Simulation summary

With r2SCAN, we obtain for CoFe [#164] an electron occupation of the 3d subshell per iron atom of 6.7, an occupied Fe 3d band centre relative to EF of -3.19 eV, an electron occupation of the 3d subshell per cobalt atom of 7.8 and an occupied Co 3d band centre relative to EF of -2.98 eV. Calculations on Cu2EuCa2O4Cl2 [#139] with r2SCAN+U yield an electron occupation of the 2p subshell per oxygen atom of 5.1, an occupied O 2p band centre relative to EF of -3.98 eV, an electron occupation of the 3p subshell per chlorine atom of 5.7 and an occupied Cl 3p band centre relative to EF of -4.56 eV. Calculations on YSb3Se6 [#11] with r2SCAN+rVV10 yield an electron occupation of the 4d subshell per yttrium atom of 1.8, an electron occupation of the 5s subshell per antimony atom of 1.9, a band center ε_5s − E_VBM of occupied Sb states of -8.66 eV, an electron occupation of the 5p subshell per antimony atom of 2.5, an electron occupation of the 4p subshell per selenium atom of 4.5 and a band center ε_4p − E_VBM of occupied Se states of -2.75 eV. With r2SCAN, we obtain for Cr6C2N [#162] an electron occupation of the 3d subshell per chromium atom of 4.9, an occupied Cr 3d band centre relative to EF of -2.40 eV, an electron occupation of the 2p subshell per carbon atom of 3.3, an occupied C 2p band centre relative to EF of -4.82 eV, an electron occupation of the 2p subshell per nitrogen atom of 4.1 and an occupied N 2p band centre relative to EF of -6.31 eV.